When the elementary step BH2Cl* + * → BH2* + Cl* on Ru(0001) is calculated with rev-vdW-DF2 (remark: not checked against measurements), the ΔE of reaction with adsorbates at infinite separation is -0.46 eV.
When layered hexagonal (held flat) GaN with Mg on 25% of the cation sites and Hf on 25% of the cation sites (stress-free, one quasi-random Ga24Mg12Hf12N48 cell) is calculated with HSE06 on r²SCAN+rVV10 geometries (remark: not checked against measurements), the highest occupied level relative to that of the wurtzite phase, aligned at the anions is 0.30 eV and the CBM offset from the wurtzite phase with alignment at the anions is 0.04 eV.
When gadolinium-doped Al0.75Sc0.25N, rocksalt phase, doping level 2.08% of cation sites (stress-free, one quasi-random Al35Sc12GdN48 cell) is calculated with r²SCAN+rVV10, the average effective coordination number of N is 5.8 and the average bond length of N is 2.084 Å.
When gaseous SiFI (name: fluoroiodosilylene) is calculated with ωB97X-D3(BJ), the harmonic frequency 1 of 3 (lowest to highest) is 202 cm-1, the harmonic frequency 2 of 3 (lowest to highest) is 389 cm-1 and the harmonic frequency 3 of 3 (lowest to highest) is 857 cm-1.
When a Ga atom (bonded to 4 O and 1 H; to 4 O without the defect; 1.95 Å from the defect) at an O vacancy holding one H (charge -1; as H on metal; the missing O was bonded to 3 In; nearest metals In at 1.9 Å, In at 1.9 Å, In at 2.0 Å, Zn at 2.9 Å and Ga at 3.5 Å) in amorphous InGaZnO4 (cooled at 3 K/ps) is calculated with r²SCAN (remark: not checked against measurements; a learned potential made the glass; metals trap two of the electrons, and in HSE06 such forms are almost never as stable as charge +1; includes a lasting rearrangement of the glass; without the cell's charged background, about 0.2 eV higher per unit of positive charge; with the core hole its sign may differ), the initial-state gallium 1s core-electron binding energy minus its mean value in the film without defects is 0.28 eV and the initial-state ΔBE(Ga 1s) vs. the same atom without the defect is -0.29 eV.
When gaseous MgCp⁻ (singlet, anion of: (cyclopentadienyl)magnesium) is calculated with ωB97X-D3(BJ), the Mg partial atomic charge (Hirshfeld) is -0.25 e and the Hirshfeld charge on the Cp ligand is -0.75 e.
When the reaction CH2CHC(O)CHCHCHCH* + O* → CH2CHC(O)CHCHCHC* + OH* on the Ni(111) surface is calculated with rev-vdW-DF2 (remark: this method missed its lab check; close to its periodic image, so may depend on the cell's size), the transition-state energy relative to the separately adsorbed reactants is 1.28 eV.
We ran r²SCAN on Ir on Si's site in α-quartz SiO2 (space group P3221) (net spin 1 μB at charge -2 and 2 μB at charge -3, in a metastable form at charge -2) (remark: the spin is unsure; a lower electronic state was found; an unsure charge correction; such values missed their lab check) and found that its photoluminescence linewidth at 0 K for recombination of a valence-band hole with the defect in charge state -3 is 0.56 eV.
We ran transition-state theory on rev-vdW-DF2//r²SCAN+rVV10 (no better than guessing on published processes) on the initial uptake of tricarbonyl(trimethylenemethane)ruthenium after the inhibitor acetylacetone (enol) (100 Pa; a layer with a one-molecule gap in each cell wherever it stays) on clean Mo(110) compared with amorphous SiO2 with an OH density of 4.1 nm⁻² (precursor at 10 Pa) (remark: this method missed its lab check on sticking probabilities; first steps on ideal surfaces, not a film's selectivity; one patch of a glass that a learned potential made; the reference surface relaxed to a lower form; the slab has a lower form; this approach missed its lab check on selectivity; uptake on Mo(110) is rough) and found that its log10 of the uptake selectivity for Mo(110) over SiO2 (ratio of rates) at 150 °C is -0.2.
When one CO molecule in low-k organosilicate glass (SiCOH) with a 2:3 CH3:Si ratio (Si27C18O45H54 supercell) (at one cell's bottleneck, centred 1.86 Å from the nearest atom of the undisturbed glass, closest contact O to H 2.24 Å) is calculated with r²SCAN on r²SCAN+rVV10 geometries (remark: not checked against measurements; the glass is a bond-switching model), the gas permeation barrier, taken as the maximum insertion energy along the easiest path through the glass with respect to the free gas is 0.69 eV and the diffusion activation energy E_D (maximum along the most favourable pathway through the glass, measured from the most stable site) is 0.68 eV.
When a Ga atom (bonded to 4 O at 1.84 to 1.89 Å) (the lower in coupling of 2 such) in a-GaZnO (Ga:Zn = 1:1) (defect-free, quenched sample 2) is calculated with LAK on r²SCAN geometries (remark: such values missed their lab check; a learned potential made the glass), the ⁷¹Ga NMR quadrupolar coupling parameter C_Q is -16.3 MHz.
When the transition state of the gas-phase abstraction Ru(EtCp)(dmpd) + OH → Ru(CH3C(CH2)CHC(CH2)CH2)(EtCp) + H2O (doublet path; dmpd: 2,4-dimethylpentadienyl) is calculated with ωB97X-D3(BJ), the magnitude of the imaginary vibrational frequency is 1375 cm-1, the r(Ru–O) for the extra bond linking the two reactants is 2.06 Å, the Mayer bond order of the additional Ru–O bond between the two reactants is 0.51, the sum of Hirshfeld charges on the atoms of the first reactant is 0.15 e and the spin density summed over the first reactant's atoms is 0.95.
We ran DD-RSH-CAM on vanadium (V, which isn't a vacancy) on Ge's site in zinc-blende GeSi (space group F-43m) (remark: this method missed its lab check) and found that its most positive thermodynamically stable charge state is 0.00 e and its lowest stable charge state is -1 e.
We ran r²SCAN with HSE06 band edges on interstitial O in BN (space group F-43m) (remark: a lower state may be missing; a charge may not be stable; the host's gap may be too narrow) and found that its transition level (0/2-) above E_v is 5.62 eV and its transition level (0/2-) below E_c is 0.17 eV.
We ran HSE06 + one-dimensional multiphonon theory on interstitial N in β-gallium oxide (net spin 2 μB at charge +1 and 1 μB at charge 0, in a metastable form at charge +1) (remark: other routes probably dominate; depends on where the coupling is taken; such values missed their lab check badly, and real capture can be far faster) and found that its σ_n(T = 300 K) for direct multiphonon capture of an electron at a defect of charge +1 is 2e-15 cm², its σ_n(T = 150 K) for direct multiphonon capture of an electron at a defect of charge +1 is 2.7e-15 cm², its σ_n(T = 450 K) for direct multiphonon capture of an electron at a defect of charge +1 is 1.7e-15 cm², its electron capture coefficient C_n at 300 K by direct multiphonon capture, initial charge state +1 is 4.5e-08 cm³/s and its E_σ for electron capture near 300 K, initial charge state q = +1 is -0.01 eV.
We ran r²SCAN + Boltzmann transport with a constant mean free path on Sn7Cu2Ca6 (space group C2/m) (r2SCAN structure, axes b < c < a) (remark: this method missed its lab check; so anisotropic that a polycrystal's value can lie far from the mean) and found that its ordinary Hall effect (OHE) coefficient averaged over orientations at 295 K (weak field, negative for electrons) is 11.8 ×10⁻¹⁰ m³/C.